With r2SCAN+rVV10 with HSE06 band edges, we obtain for a TiO2(101) (P4_2/mnm)/GeS(100) junction a VBO (film − the substrate) of -2.56 eV and a CBO (film − the substrate) of -0.877 eV.